Calculated properties

[PBE0@PBE] rock-salt AgCl(001) slab (space group Fm-3m), 13.6 Å slab: calculated band gap = 3.23 eV [measured: bulk AgCl (Fm-3m): band gap 3.2 eV (298 K)]
[rev-vdW-DF2] ZnSnO3 (space group R3m), nanosheet, layer number N = 1: formation energy = -1.51 eV per atom
[DFT-r2SCAN] InAlPSb (space group P3m1), point defect Zn_Al, 1 out of 9: lattice constant a = 4.243 Å, lattice constant c = 7.027 Å, mean distance from the doped site to its 4 nearest neighbours = 2.549 Å, change in volume per atom = -0.426 %
[DFT-PBEsol] PbClBr(110) slab (space group Pnma), 7.8 Å slab: surface energy = 0.18 J/m²
[DFT-HSE06] CsTaSBr4 (space group C2) (remark: doubtful: it includes the strain energy of another functional's geometry): formation energy = -1.34 eV per atom
[HSE06+BSE] AgBO2 (space group C2/c): refractive index at 589 nm with excitons = 1.987
[DFT-HSE06] ScHf2ZrN4 (space group P2/m), point defect C_N (next to 3 Hf, 1 Sc and 2 Zr), 1 out of 16: substitution energy = 1.32 eV
[DFT-PBEsol] Pd3Bi2S2 (space group C2/m), Mn substituting for Pd (site 2 of 3), 1 in 12: substitution energy = 0.32 eV
[DFT-r2SCAN] ScPdGa4 (space group P21/m), point defect Pd_Ga (q = 0) (6-fold site), 24-atom host supercell: mean outward shift of the defect site's first shell of neighbours = -0.121 Å, largest shift of a host atom = 0.176 Å
[optB88-vdW] TiNb4TaC6 (space group P1), point defect P_C (next to 3 Nb, 1 Ta and 2 Ti), 1 out of 18: density of states within about 0.4 eV of the Fermi level = 0.346 states/eV per atom
[DFT-PBEsol] Y5Ge4 (space group C2/m): formation energy = -0.89 eV per atom
[PBEsol+SOC] Ba3Ta2O8 (space group R-3m), Ti substituting for Ta, 1 in 4: net spin moment of the cell = 0.999 μB, largest spin moment on one atom = 0.277 μB, largest orbital moment on one atom, in size = 0.050 μB
[DFT-PBEsol] Hf3NbC4 (space group Cmmm), point defect C_i (q = 0), 32-atom host supercell: density of states within about 0.4 eV of the Fermi level = 0.229 states/eV per atom
[MS-B86bl] CrAlSe3 (space group Cmc21): largest spin moment on one atom = 3.082 μB
[GFN1-xTB (tight binding)] Cu2ZnBr4 (space group P-42m): volume = 27.0 Å³ per atom
[HSE12s] Ba2RuO2Se2(010) slab (space group C2/m), 6.0 Å slab: largest spin moment on one atom = 1.503 μB
[PBEsol+DMFT] Co6ZnCd2Si3 (space group Cmmm): largest lasting moment of a d shell in the paramagnet = 0.178 μB, largest instantaneous moment of a d shell = 1.325 μB, mass enhancement of the quasiparticles = 1.454
[HISS] RbScS2(11-20) slab (space group R-3m), 9.5 Å slab (remark: doubtful: it includes the strain energy of another functional's geometry): surface energy = 0.59 J/m²
[HISS] Pd3In(311) slab (space group Pm-3m), 7.2 Å slab: calculated band gap = 0.00 eV
[rev-vdW-DF2] HfZrTiSnS8 (space group P2/m): volume = 21.6 Å³ per atom
[r2SCANh] CaMn2Bi2 (space group P-3m1), neutral Mn-on-Bi antisite, 30-atom cell (remark: doubtful: the moment doesn't fit the electron count, so bands are partly filled on this k-mesh): calculated widest gap near the Fermi level = 0.250 eV, calculated gap between filled and empty levels = 0.000 eV, net spin moment of the cell = 5 μB, largest spin moment on one atom = 4.418 μB
[DFT-r2SCAN] In (space group Im-3m): density of states within about 0.4 eV of the Fermi level = 0.482 states/eV per atom
[r2SCAN+SOC] RuB (space group Immm), point defect Fe_Ru, 6.25% Fe-doped: density of states within about 0.4 eV of the Fermi level = 0.329 states/eV per atom
[DFT-PBEsol] LaPdSn (space group P-62m): volume = 23.2 Å³ per atom
[DFT-r2SCAN] Mg2Pd4In3(11-20) slab (space group P-3m1), 6.8 Å slab: surface energy = 0.93 J/m²
[AM05] Pb6S5Te (space group C2/m), (100) surface, 10.4 Å film: ionization potential = 3.95 eV
[optB88-vdW] Ni9Ge2As (space group P4/mmm), point defect Bi_Ge, 1 out of 8 (remark: doubtful: the average over energy may be far from the value at the Fermi level itself, and can even change the other way): density of states within about 0.4 eV of the Fermi level = 0.665 states/eV per atom
[r2SCAN+D3(BJ)] Y4Pd3Ge (space group Pmm2), neutral Ge vacancy, 32-atom cell, from the pure elements: formation energy = 2.30 eV
[AM05] Nb2F5 (space group Im-3m) (remark: doubtful: the average over energy may be far from the value at the Fermi level itself, and can even change the other way): density of states within about 0.4 eV of the Fermi level = 0.134 states/eV per atom
[CAM-B3LYP] Ba2VO4 (space group P21/c), point defect As_O (site 4 of 4), 1 out of 16: calculated widest gap near the Fermi level = 5.589 eV, calculated gap between filled and empty levels = 5.589 eV, net spin moment of the cell = 3 μB, largest spin moment on one atom = 0.763 μB
[DFT-HSE06] V(001) slab (space group Pm-3n), 8.9 Å slab (remark: doubtful: it includes the strain energy of another functional's geometry): surface energy = 2.95 J/m² [measured: V (bcc, Im-3m): mean surface energy 2.5 J/m²]
[AM05+U] NdRhSi3 (space group I4mm): density of states within about 0.4 eV of the Fermi level = 0.315 states/eV per atom, spin polarisation near the Fermi level = 2.71 %, largest spin moment on one atom = 2.892 μB